| formula | case | functional | remark | ¹¹⁵In nuclear quadrupole coupling constant [MHz] | spin density integrated over the atom's Voronoi cell [electrons] |
|---|---|---|---|---|---|
| cubic In2O3 | zinc–zinc complex (Zn_In–Zn_In), charge -1, spin 1/2, on the In site with 6 O at a mean 2.18 Å and the In site with 6 O at a mean 2.19 Å, about C1 symmetry, nucleus: In with 6 O at 2.13 to 2.25 Å, 2.25 Å from the atom with the most spin | r²SCAN on HSE06 geometries | this charge is never the stable one | 147 | -0.004 |